DFT results

Crystal	Space group	System	Theory	Remark	Result
gas-phase reaction Pb(NMe2)2 → Pb(NMe2) + NMe2	-	-	ωB97M-V//PBE0-D3(BJ)	not checked against measurements	bond strength as the dissociation enthalpy at T = 298 K 188.1 kJ/mol; ΔG (298 K, 1 bar) 135 kJ/mol; ΔG (500 K, 1 bar) 98 kJ/mol; ΔG (700 K, 1 bar) 61 kJ/mol
β-silicon nitride	-	complex of hydrogen at an interstitial site and titanium on the silicon site (H_{i}–Ti_{Si}), charge -1, Cs symmetry, local vibrational mode: the 2nd highest of 8	HSE06 at r2SCAN's lattice	-	harmonic vibrational wavenumber 1646 1/cm
pristine TiC(100)	-	butanethiol adsorbed, lateral cell area 1.21 nm², under 10 Pa of gas	transition-state theory on r2SCAN+rVV10	not checked against measurements	log10(equilibrium coverage) of the molecularly adsorbed species at 250 °C, as a fraction of sites and with reactions neglected -4.2
bare C54 TiSi2(001) surface	-	tricarbonyl(trimethylenemethane)ruthenium adsorbed on a full inhibitor layer of acetic acid (bound by AcOH → C2H3O2* + H*; 3.2 per nm²), less one molecule per cell,, A = 1.57 nm² per cell	r2SCAN+rVV10	not checked against measurements; the slab has a lower form	molecular E_ads, negative for exothermic adsorption -0.72 eV
the reaction SiH3SiH* → SiH3* + SiH* on Si-terminated Mo3Si(110)	-	-	harmonic transition-state theory on optB88-vdW//rev-vdW-DF2	the same calculation in rev-vdW-DF2 missed its lab check on barriers	log10(k_rev/s⁻¹) at 300 °C, per site at unit coverages 8.7
pair of neutral Cl and Pd atoms in vacuum	-	lowest electronic state found, relative to the separated-atom limit	scalar-relativistic CCSD(T)	not checked against measurements	pair interaction energy at an interatomic distance of 0.3 Å 5550.1 eV; pair interaction energy at an interatomic distance of 0.35 Å 3842.8 eV; pair interaction energy at an interatomic distance of 0.4 Å 2675.2 eV; pair interaction energy at an interatomic distance of 0.45 Å 1917.9 eV; pair interaction energy at an interatomic distance of 0.5 Å 1413.4 eV; pair interaction energy at an interatomic distance of 0.6 Å 816.8 eV
amorphous SiO2 with 4.1×10¹⁴ OH/cm²	-	reaction O-[C5H15N2Si]* + Ru(EtCp)2 → O-Ru(EtCp)* + [C5H15N2Si]EtCp (Ru(EtCp)2 = bis(ethylcyclopentadienyl)ruthenium) at a full inhibitor layer of tris(dimethylamino)(methyl)silane (bound by SiMe(NMe2)3 + H* → SiC5H15N2* + C2H7N; 1.4 per nm²), less one molecule per cell,, A = 1.45 nm² per cell	ωB97M-V//r2SCAN+rVV10	not checked against measurements; from a constrained structure, not a true saddle; one patch of a glass that a learned potential made; the slab has a lower form	transition-state level, with the zero of energy at the separated reactants 4.21 eV; transition-state energy relative to the adsorbed state 5.46 eV
Ru (ruthenium metal)	P63/mmc	[0001] step on the (10-10) surface, no reconstruction, monolayer-high	RPBE on rescaled PBEsol geometries	the same calculation in r2SCAN+rVV10 missed its lab check	step energy ratio β/β_[-12-10] (per unit length) 2.73; step formation energy β per unit length extrapolated to infinite terrace width from 4.0–14.8 Å wide terraces 211.0 meV/Å
h-BN	P63/mmc	vacancy of B, at the measured lattice, charge -2, spin 1/2, about Cs symmetry, nucleus: B with 3 N at 1.40 to 1.49 Å, 1.4 Å from the atom with the most spin, mean of 2 alike	DD-PBE0 on HSE06 geometries	-	a_iso(¹¹B) 9.73 MHz; A_dip(¹¹B) (A∥ = A_iso + 2A_dip) 5.09 MHz; nuclear quadrupole coupling constant of ¹¹B 3.47 MHz; net spin within the atom's Voronoi cell 0.011 electrons
glassy Ga2O3	-	O atom (bonded to 3 Ga; 2.88 Å from the defect) at an O vacancy holding one H (charge +1; as H on metal; the missing O was bonded to 3 Ga; nearest metals Ga at 1.8 Å, Ga at 2.0 Å, Ga at 2.3 Å, Ga at 3.1 Å and Ga at 3.2 Å)	r2SCAN meta-GGA	not checked against measurements; a learned potential made the glass; without the cell's charged background, about 0.2 eV higher per unit of positive charge; with the core hole its sign may differ	O 1s XPS binding energy shift (initial-state approximation) referenced to the mean of all O sites in the defect-free film 0.13 eV; initial-state ΔBE(O 1s) vs. the same atom without the defect -0.30 eV
W (tungsten)	Im-3m	substitutional yttrium dopant (YW)	LAK + defect scattering theory	spin-orbit coupling would change it	residual resistivity increase per at.% of defects, dilute limit 5.67 μΩ cm per at.%
w-GaN:(Mg,O) with Mg substituting 4.17% of cations and O substituting 4.17% of anions	-	0 GPa, Ga46Mg2N46O2 quasirandom supercell, single configuration, one polar domain	DFT (PBEsol)	not checked against measurements	elastic modulus C11 332 GPa; elastic modulus C12 126 GPa; elastic modulus C13 93 GPa; elastic modulus C33 362 GPa; elastic modulus C44 87 GPa